| Formula | Symmetry | Case | Theory | Remark | Result |
|---|---|---|---|---|---|
| indium monoarsenide | F4̄3m | As_In at the (111) intrinsic stacking fault, net charge 0 e | r2SCAN (VASP) | - | Bader charge of As (on the site nearest the fault plane) 0.3 e; shortest As-As distance (on the site nearest the fault plane) 2.635 Å; displacement of As off its site (on the site nearest the fault plane) 0.01 Å; Bader charge of As (far from the fault) 0.3 e; shortest As-As distance (far from the fault) 2.633 Å; displacement of As off its site (far from the fault) 0.00 Å |
| Mo(110) with 7.2 × 10¹⁴ F atoms/cm² adsorbed onto its 0.5 ML (2×1) phase of threefold-hollow O | - | 1.12 nm² surface cell | r2SCAN+rVV10 | a rebuilt layer, which a real surface needn't reach | number of broken back bonds in the cell 4 |
| polar orthorhombic ZrO₂ (space group Pca2_1) with 3.12% of the cations replaced by Nb and 1.56% of the anions replaced by N | - | cell and ions relaxed to zero stress, single Zr₃₁NbO₆₃N SQS cell | GGA-PBEsol | - | mean static permittivity (at fixed strain) 27.0; static permittivity along the long axis a (at fixed strain) 22.8; static permittivity along b (at fixed strain) 29.6; static permittivity along the polar axis c (at fixed strain) 28.5 |
| a-In–Ga–Zn–O with cation ratio In:Ga:Zn = 2:1:1 | - | In atom (bonded to 5 O at 2.05 to 2.29 Å), pristine structure from quench run 3 | r²SCAN | such values missed their lab check, which had only other elements; a learned potential made the glass | quadrupole coupling C_Q of ¹¹⁵In 170 MHz; field-gradient asymmetry η 0.59 |
| a-In–Ga–Zn–O with cation ratio In:Ga:Zn = 1:1:2 | - | Ga atom (neighbours O at 1.83, 1.83, 1.85 and 1.89 Å; nearest metal Ga at 2.87 Å; 2.71 Å from the defect) at interstitial H (charge 0; as H on metal; nearest metals Zn at 1.8 Å, Ga at 2.7 Å, Zn at 2.9 Å, In at 2.9 Å and In at 3.2 Å) | r²SCAN | a learned potential made the glass; the structure isn't a minimum in HSE06; this form is never the stable one in HSE06 | net s spin on the atom (in its PAW sphere) -0.001 electrons; net p spin on the atom (in its PAW sphere) -0.002 electrons; net d spin on the atom (in its PAW sphere) 0.000 electrons |
| titanium trialuminide | I4/mmm | Pd diffusion by exchange with a vacancy, substitutional on the Al site, paired with an Al vacancy, chemical potentials limited by the elemental phases or spontaneous vacancy formation, competing compounds neglected | PBEsol on r2SCAN geometries | the same calculation in r2SCAN missed its lab check; diffusion in real samples may be far faster | activation energy of diffusion with equilibrium vacancies (Ti-rich) 3.01 eV; activation energy of diffusion with equilibrium vacancies (Al-rich) 3.55 eV |
| one chlorine atom on suspended defect-free monolayer 1H-WS₂ | - | at its landing site | r2SCAN+rVV10 | - | harmonic wavenumber of the guest with the sheet held still (highest mode) 163 cm-1 |
| gaseous SnH3(SiMe3) | - | name: trihydrido(trimethylsilyl)tin | ωB97M-V//ωB97X-D3(BJ) | - | change in the cation's energy on relaxing from the neutral's geometry -0.90 eV |
| zinc-blende SiGe | - | O-F pair (Oᵢ–Fᵢ), an ordered alloy, charge -1, Cs symmetry, local vibrational mode: the 5th highest of 7 found about its light atoms, in a phonon gap | r²SCAN | the defect has a further local mode, which wasn't calculated | share of the mode's kinetic energy (on the defect's F) 0.42; share of the mode's kinetic energy (on a Si 1.63 Å from the defect's O) 0.32; share of the mode's kinetic energy (on a nearby Ge) 0.11; share of the mode's kinetic energy (on a Ge 1.81 Å from the defect's O) 0.03; angle of the motion from a ⟨110⟩ direction (for the defect's F) 18 degrees |
| substitutional Nb on the Mo site in freestanding MoSi₂N₄ monolayer | - | - | HSE | - | most stable charge with Fermi level in mid gap -1 e; highest stable charge 0.00 e; lowest stable charge -1 e |
| AB-type thermal ALD process (A = Ti(C₆H₆)₂, B = SiH₃CH₃) for TiSi₂ on Si-terminated TiSi₂(111) in the C54 structure | - | doses: 10 Pa for 2 s then 100 Pa for 10 s, with 5 s purges | a mean-field microkinetic model on optB88-vdW//rev-vdW-DF2 (worse than guessing on published processes) | this model missed its lab check; the model has no sink for the precursor's carbon, so any that stays limits growth; saturation is unsure, as dense layers rebuild the surface; no growth of TiSi2, with solid C favoured; that may be false, as this functional puts deposition too far uphill | net Si growth per cycle (200 °C) 0.00 atoms/nm²; net Ti growth per cycle (200 °C) 0.00 atoms/nm² |
| electron-induced heterolytic cleavage B(GeH₃)Cl₂ → B(GeH₃)Cl⁺ + Cl⁻ in the gas phase | - | - | ωB97M-V//ωB97X-D3(BJ) | not checked against measurements | thermochemical threshold energy at 0 K 8.26 eV |
| rearranged form of fluorinated monoclinic ZrO2(-111), with F, after adsorbing 1.5 HF per nm² | - | removal of one surface atom as ZrF4(g), 1.33 nm² cell | rev-vdW-DF2//r2SCAN+rVV10 | not checked against measurements; an upper bound | removal energy (at the easiest site found, with any ligands taken from the surface) 2.19 eV |
| α-cristobalite SiO₂(101) with a surface Si–CH₃ density of 4.9 nm⁻² | - | O atom (in CO; bonded to C) of reacted CO (turned into C2H3O (with CH3 from the slab, on Si)), coverage 0.61 × 10¹⁴ cm⁻² | r2SCAN ΔSCF on r2SCAN+rVV10 geometries | not checked against measurements; other products may be lower | core-level O 1s binding-energy shift (relative to O bonded to C in gaseous CO) -5.83 eV; initial-state part of the O 1s shift (relative to O bonded to C in gaseous CO) -3.04 eV; final-state (screening) part of the O 1s shift (relative to O bonded to C in gaseous CO) -2.79 eV |
| amorphous SiOₓ with x = 1.5 (modelled as Si44O66) | - | reaction Si-Si + NH3 → Si-NH2 + H-Si of one molecule with one Si-Si bond, at one 2.33 Å bond picked as typical, with the attacked Si bonded to 3 O and 1 Si, and the leaving Si to 1 O and 3 Si at angles of 104°, 108° and 114° to the bond, in the product | r2SCAN+rVV10 | the glass is a bond-switching model | Bader charge of the attacked Si 3.23 e; Bader charge of the leaving Si 1.61 e; Bader charge of the molecule's N -1.64 e; Bader charge of the transferred H -0.64 e |
| germanium | - | substitutional Fe dopant, spin state with total moment 2 μB for defect charge 0 and 3 μB for defect charge -1, metastable form of the defect at charge -1 | DD-r2SCAN | the spin is unsure; may be a broken-symmetry spin state; a lower electronic state was found; depends on the cell's size; such barriers missed their lab check, and real ones can be far lower | Marcus capture barrier (electron capture at charge 0) 1.51 eV |
| NH₂ adsorbed on Ru(0001) | - | surface cell area 1.02 nm² | r2SCAN+rVV10//rev-vdW-DF2 | the surface itself rearranges; at best metastable in rev-vdW-DF2; lies above a mixture of thinner and denser layers in rev-vdW-DF2 | mean formation energy per adsorbate (14.7 per nm², against NH3(g) and H2(g)) 0.14 eV |
| the transition state of the gas-phase ligand exchange Zn(CH3)2 + SiH3N(CH3)2 → Zn(N(CH3)2)(CH3) + SiH3CH3 | - | singlet path | ωB97X-D3(BJ) | - | magnitude of the imaginary frequency 295 cm-1; Zn-Si distance (additional bond between the two reactants) 2.61 Å; Zn-Si Mayer bond order (additional bond between the two reactants) 0.20; total Hirshfeld charge on the first reactant's atoms 0.09 e |
| pristine platinum (111) surface | - | one impact of a neutral 4 eV Xe atom, polar angle of incidence 45°, impact parameters of 0.88 Å and 1.29 Å with respect to two first-layer Pt atoms, surface temperature 0 K, depth counted downward from the top host atom | r2SCAN molecular dynamics | one trajectory, not a mean | gain in potential energy (at 149.2 fs) 1.90 eV; gain in potential energy (at 179.2 fs) 1.28 eV; gain in potential energy (at 215.2 fs) 1.23 eV; gain in potential energy (at 251.2 fs) 1.15 eV; gain in potential energy (at 323.2 fs) 0.84 eV; gain in potential energy (at 359.2 fs) 0.64 eV |
| hydroxyl-covered (0001) face of alpha-Al₂O₃ bearing 15.3 bridged OH groups per square nanometre | - | Al atom (in AlCl; bonded to Cl, and to 3 O of the surface) of the adsorbed product of the step O-H* + O-AlMeCl* → (O)2AlCl* + CH4 (earlier: AlMe2Cl monomer binds at O-H and loses Me as CH4), coverage 0.73 × 10¹⁴ cm⁻² | r2SCAN ΔSCF on r2SCAN+rVV10 geometries | its lab check passed, but had no case like this; the product may have lower forms | core-level Al 2p3/2 binding-energy shift (relative to the substrate's own line) 0.52 eV; initial-state part of the Al 2p3/2 shift (relative to the substrate's own line) 0.17 eV; final-state (screening) part of the Al 2p3/2 shift (relative to the substrate's own line) 0.35 eV |
| free pair of neutral chromium and silver atoms | - | lowest-energy state found, zero impact parameter, as a function of c.m. collision energy | scalar-relativistic PBE0 | not checked against measurements | distance of closest approach (at 1000 eV) 0.603 Å; distance of closest approach (at 3000 eV) 0.4212 Å |
| an isolated pair of neutral Br and Y atoms | - | lowest electronic state found, head-on collision, by centre-of-mass energy | scalar-relativistic r2SCAN | not checked against measurements | distance of closest approach (at 1 eV) 1.901 Å; distance of closest approach (at 3 eV) 1.835 Å; distance of closest approach (at 10 eV) 1.679 Å; distance of closest approach (at 30 eV) 1.457 Å; distance of closest approach (at 100 eV) 1.150 Å; distance of closest approach (at 300 eV) 0.876 Å |
| the gas-phase dissociative electron attachment e⁻ + SnH(NH2) → Sn(NH2) + H⁻ | - | - | r2SCAN-D4//ωB97X-D3(BJ) | not checked against measurements | thermochemical threshold energy at 0 K 1.96 eV |
| excess fluorine atom in a-MoN | - | averaged over supercells, no ZPE correction | r²SCAN | not checked against measurements; a most stable site has a host atom moved to another place, and a lower one may have been missed; for H in metallic glasses such barriers are mostly above the measured ones; a learned potential made the glass | activation energy of diffusion 2.63 eV |
| imidazole adsorbed on β-Si3N4(0001) with 6.0 F and 6.0 NH per nm² | - | molecularly adsorbed at 0.67 per nm² | r2SCAN+rVV10 | - | deformation energy of the surface 0.05 eV; deformation energy of the adsorbate 0.01 eV; interaction energy of the deformed adsorbate and surface -0.65 eV; nonlocal dispersion term of the adsorption energy -0.25 eV |
| gaseous IrFCl2 | - | name: dichlorofluoroiridium | CCSD(T)//ωB97X-D3(BJ) | not checked against measurements; a ground state's spin is unsure | adiabatic ionization energy 9.82 eV |
| a-In–Ga–Zn–O with cation ratio In:Ga:Zn = 10:1:1 | - | O atom (bonded to 3 In; 3.14 Å from the defect) at an O vacancy (charge +2; the missing O was bonded to 3 In; nearest metals In at 1.7 Å, In at 2.3 Å, In at 2.4 Å, In at 3.1 Å and In at 3.3 Å) | r²SCAN | such values missed their lab check; a learned potential made the glass; includes a lasting rearrangement of the glass | quadrupole coupling C_Q of ¹⁷O 3.93 MHz; field-gradient asymmetry η 0.31 |
| amorphous In-Ga-Zn oxide (In:Ga:Zn = 3:1:2) | - | Zn atom (neighbours O at 1.93, 2.00 and 2.04 Å; H at 1.67 Å; nearest metal Zn at 2.66 Å; 1.67 Å from the defect) at an O vacancy holding one H (charge +1; as H on metal; the missing O was bonded to 2 In and 2 Zn; nearest metals Zn at 1.9 Å, In at 2.1 Å, In at 2.9 Å, Zn at 3.1 Å and Ga at 3.1 Å) | r²SCAN | such values missed their lab check; a learned potential made the glass | quadrupole coupling C_Q of ⁶⁷Zn 18.4 MHz; field-gradient asymmetry η 0.72 |
| gaseous IrHCl | - | name: chlorohydridoiridium | ωB97X-D3(BJ) | - | Ir-H distance 1.541 Å; Ir-Cl distance 2.200 Å; Cl-Ir-H angle 103 degrees |
| gas-phase reaction SnH3(SiMe3) → SnH3 + SiMe3 | - | - | PBE0-D3(BJ) | - | bond dissociation enthalpy at 298 K 278.8 kJ/mol; reaction entropy at 298 K and 1 bar 162 J/(mol K) |
| reactant complex of the gas-phase reaction RuCp2 + Si(OH)4 → Ru(OSi(OH)3)Cp + CpH | - | singlet; second reactant: a molecular model of a silanol, in a model with no Si-H; surface modeled: silica | r2SCAN-D4//ωB97X-D3(BJ) | not checked against measurements | enthalpy at 298 K relative to the separated reactants -34.1 kJ/mol |
| reaction RhO(hfac)* → Rh(hfac)* + O* on Rh(211) | - | hfac: hexafluoroacetylacetonate | optB88-vdW//rev-vdW-DF2 | the same calculation in rev-vdW-DF2 missed its lab check; the barrier may be far too high, as the path may not begin at the reactant's lowest pose; no saddle was found on the path | energy of the proposed path's top above the adsorbed reactant 0.61 eV |